Simulation summary

At the HSE06-D3(BJ)//r2SCAN+rVV10 level, the reaction O-H* + ZrCp(NMe2)3 → O-Zr(C5H5)(NMe2)2* + HNMe2 (first ligand exchange) on hydroxylated alpha-Al2O3(0001) with 5.1 singly coordinated (terminal) OH and 5.1 bridging OH per nm² (cell cross-section 1.37 nm² parallel to the surface) (remark: not checked against measurements; other bonds change too) shows an energy of reaction between isolated reactants and isolated products of -1.49 eV, a ΔE_rxn from the separated reactants to the adsorbed products, prior to desorption of -2.20 eV and an energy of desorption of the gaseous product of 0.72 eV.
At the PBEsol on r2SCAN geometries level, a Zn-for-N substitution in Ta4N5 [I4/m, No. 87] (most stable of the symmetry-inequivalent sites, chemical-potential limits from the pure elements or the onset of spontaneous vacancies, other compounds neglected) (remark: not checked against measurements) shows a Zn impurity formation energy in the Ta-rich limit, referenced to bulk Zn of 1.75 eV and a Zn impurity formation energy in the N-rich limit, referenced to bulk Zn of 4.02 eV.
At the PBEsol at r2SCAN's lattice level, an O-for-P substitution paired with an O-for-P substitution in zinc blende indium phosphide (charge +2, C2v symmetry, local vibrational mode: the 2nd highest of 6, shared by the defect's O and O) (remark: the structure may be metastable in r2SCAN) shows an ω_harm (64-site cell, 1 k-point) of 383 cm^-1.
At the HISS level, an Ag-for-Ga substitution in zinc blende gallium arsenide [F-43m, No. 216] (spin state with total moment 1 μB for defect charge -1 and 0 μB for defect charge -2) (remark: such values missed their lab check) shows an Eem for electron capture at q = -1 (vertical, if radiative) of 0.91 eV, an optical ionization energy (vertical) for electron detrapping from charge -2 of 1.18 eV, a vertical optical emission energy, defect to valence band, charge -2 before capture of 0.54 eV and a vertical photoionisation energy for hole release from charge state -1 of 0.81 eV.
According to r2SCAN+rVV10, the band of the torsion of OH bonded to Si (one mode per cell) at the reacting site after the step O-HfCl(OH)2* + H2O → O-Hf(OH)3* + HCl (earlier: HfCl4 binds at O-H and loses Cl as HCl, then H2O replaces the grafted group's Cl with OH, releasing HCl (twice)) on α-cristobalite SiO2(101) surface with 4.9 single silanol groups per nm² (cell covering 1.6 square nanometres) (remark: the product may have lower forms) has a relative weight of the specified vibration in the band of 77 %.
According to rev-vdW-DF2, the reaction Co(Me-amd)2(g) + 2 SiH3N(CH3)2(g) → CoSi2(s) + 2 CH3CHNCH3(g) + 2 CH3NCH2(g) + 2 HCN(g) + 5 H2(g) (Me-amd: N,N'-dimethylacetamidinate) (remark: this method missed its lab check, putting depositions too far uphill) has a reaction energy (electronic) of 3.87 eV, a ΔrG at 200 °C, pi = 1 bar for every gas of -2.04 eV, a ΔrG at 300 °C, pi = 1 bar for every gas of -3.07 eV and a ΔrG at 400 °C, pi = 1 bar for every gas of -4.11 eV.
According to ωB97M-V//r2SCAN+rVV10, InMe3 adsorbed on AlN(10-10), with one F on each top Al and one H on each top N (intact molecule, surface coverage 1.08 nm^-2) (remark: not checked against measurements) has an adsorption energy (negative if bound) of -0.81 eV.
According to rev-vdW-DF2//r2SCAN+rVV10, the reaction SiH4 → SiH3* + H* (dissociative adsorption) on uncovered Cu(110) surface (cell cross-section 1.08 nm² parallel to the surface) (remark: r2SCAN+rVV10 missed its lab check on barriers; a barrierless path may exist) has an activation energy from the adsorbed state of 0.02 eV, an ETS − E(separated reactants) of -0.57 eV and an energy barrier of the reverse step of 0.19 eV.
At the HSE level, Al on Si's site next to interstitial Fe in diamond cubic Si [Fd-3m] (net spin 4 μB at charge +1 and 3 μB at charge 0) shows a charge-state transition level (+/0) referenced to the VBM of 0.18 eV and a charge-state transition level (+/0) under the CBM of 0.96 eV.
According to ωB97M(2) with measured sublimation enthalpies and rev-vdW-DF2's formation energy of the solid, the reaction TiCl4(g) + 12 SiH2I2(g) → TiSi2(s) + 6 SiI4(g) + 4 SiH3Cl(g) + 6 H2(g), per TiCl4 consumed (remark: the same calculation in ωB97M-V missed its lab check) has an enthalpy of reaction at 298 K of -0.81 eV.
According to HSE06+D3(BJ)//r2SCAN+rVV10, a single Fe adatom on bare rutile TiO2(110) (adsorption only, no surface reaction) (remark: the same calculation in r2SCAN+rVV10 missed its lab check; the program warned about an electronic state; depends on the slab's thickness) has a binding energy relative to the free atom (positive = bound) of 2.05 eV.
At the PBEsol on HSE06 geometries level, a S-for-C substitution paired with a Ga-for-Si substitution in 4H-silicon carbide (4H polytype, charge 0, spin 1/2, on the hexagonal site of C and the hexagonal site of Si, about C1 symmetry, nucleus: Si with 3 C at 1.83 to 1.84 Å and 1 S at 2.19 Å, with the most spin) (remark: may not be the lowest state of this charge; the cell is far too small for this state; sensitive to the k-mesh) shows an integrated spin magnetization in the atom's Voronoi volume of 0.093 electrons.
At the HSE06//r2SCAN+rVV10 level, diamond(100)-(2×1), with one H on each dimer atom, after replacing 11.9 H per nm² by Cl (1.01 nm² cell) (remark: r2SCAN+rVV10 missed its lab check on level shifts) shows a vacuum level offset between the modified and unmodified surfaces (modified minus unmodified), referenced to the bulk-like region of the slab of 2.47 eV.
At the DD-r2SCAN level, an Au-for-Ti substitution in tetragonal strontium titanate [I4/mcm, No. 140] (spin state with total moment 1 μB for defect charge -2 and 0 μB for defect charge -3) (remark: one charge is never the lowest (negative U); depends on the cell's size; may include a distortion of the host itself) shows a charge-state transition level (2-/3-) referenced to the VBM of 2.51 eV and a charge-state transition level (2-/3-) under the CBM of 1.24 eV.
According to r²SCAN, diffusion of interstitial Co in ferroelectric orthorhombic hafnium oxide (path: the lowest for long-range travel along one line, charge 0) (remark: the supercell may bias an open shell's anisotropy; a doubtful electronic state; not checked against measurements) has a migration energy Em at ΔV/V0 = -1.5% (hydrostatic) of 1.683 eV, a migration energy Em at ΔV/V0 = +1.5% (hydrostatic) of 1.476 eV, a hopping barrier for (001) biaxial strain of -2% of 1.809 eV, a hopping barrier for (001) biaxial strain of +2% of 1.339 eV, an Em under [100] uniaxial stress at -1% strain of 1.642 eV and an Em under [100] uniaxial stress at +1% strain of 1.526 eV.
According to r²SCAN, a Zn atom (bonded to 5 O; to 4 O without the defect; 2.87 Å from the defect) at interstitial H (charge +1; as a hydroxyl; nearest metals Ga at 2.4 Å, Ga at 2.5 Å, Zn at 2.9 Å, In at 3.1 Å and Ga at 3.2 Å) in a-InGaZnO (In:Ga:Zn = 1:2:1) (remark: not checked against measurements; a learned potential made the glass; without the cell's charged background, about 0.2 eV higher per unit of positive charge; with the core hole its sign may differ) has an initial-state ΔBE(Zn 1s) vs. the Zn mean in the defect-free film of 0.30 eV and an initial-state Zn 1s core-level shift (CLS) from the same atom's binding energy in the pristine structure of -0.30 eV.